Task: estimate the PBEsol result for a (11-20) slab of LaPdSi (space group P6₃/mmc) (t_film = 6.3 Å).
Answer: γ_surf 1.44 J/m2

Q: What does HSE06 give for a (101) slab of AgCu₂ (space group I4/mmm) (t_film = 10.6 Å) (remark: doubtful: it includes the strain energy of another functional's geometry)?
A: The γ_surf is 1.13 J/m2.

Task: estimate the SevenNet-0 (machine-learned potential) result for a (100) slab of hafnium germanate (space group P4/nbm) (t_film = 12.7 Å).
Answer: γ_surf 0.90 J/m2

Q: What does r2SCAN give for a (100) slab of ordered BeSn₀.₅Ge₀.₅P₂ (space group I-4) (t_film = 7.9 Å) (remark: doubtful: the cells may differ in a second way, such as a distortion that only some of them made, so their differences needn't come from the stated change)?
A: The γ_surf is 1.16 J/m2.

Q: What does SevenNet-l3i5 (machine-learned potential) give for the (010) surface of HNiOCl (space group R3m) (4.9 Å film)?
A: The γ_surf is 0.50 J/m2.

Q: What does revTPSS give for a (10-10) slab of CaSb (space group P6₃/mmc) (t_film = 8.2 Å) (remark: doubtful: it includes the strain energy of another functional's geometry)?
A: The γ_surf is 0.47 J/m2.

Task: estimate the HISS result for a (100) slab of C₂CoSc (space group P4/nmm) (t_film = 5.0 Å) (remark: doubtful: it includes the strain energy of another functional's geometry).
Answer: γ_surf 2.55 J/m2

Q: What does MACE-MPA-0 (machine-learned potential) give for the (001) surface of Nb2Mo (space group I4/mmm) (14.6 Å film)?
A: The γ_surf is 2.08 J/m2.

Task: estimate the r2SCAN result for a (110) slab of Au₂Y₃Zn (space group P4/mmm) (t_film = 12.6 Å).
Answer: γ_surf 1.10 J/m2

Task: estimate the r²SCAN+D3(BJ) result for a (100) slab of AgMgZn₂ (space group I-4m2) (t_film = 6.1 Å) (remark: doubtful: the cell's symmetry or starting geometry may have kept it from a lower structure).
Answer: γ_surf 1.23 J/m2

Q: What does r2SCAN give for a (11-20) slab of INa₂O₆Sc (space group R-3) (t_film = 8.2 Å)?
A: The γ_surf is 1.53 J/m2.

Q: What does LDA give for a (101) slab of Rh₅Zn (space group P4/mmm) (t_film = 10.5 Å) (remark: doubtful: it includes the strain energy of another functional's geometry)?
A: The γ_surf is 2.78 J/m2.

Task: estimate the r²SCAN+rVV10 result for a (110) slab of Hf₂Ru (space group P4/mmm) (t_film = 9.1 Å) (remark: doubtful: it includes the strain energy of another functional's geometry).
Answer: γ_surf 2.29 J/m2

Task: estimate the MACE-MPA-0 (machine-learned potential) result for a (110) slab of CoMnRhTi (space group F-43m) (t_film = 8.4 Å).
Answer: γ_surf 1.92 J/m2

Task: estimate the PBEsol result for a (111) slab of Br₆Fr₂Nb (space group Fm-3m) (t_film = 12.4 Å).
Answer: γ_surf 0.07 J/m2

Task: estimate the HSE06 result for the (100) surface of Sr2SnS3 (space group C2/c) (12.6 Å film) (remark: doubtful: it includes the strain energy of another functional's geometry).
Answer: γ_surf 0.80 J/m2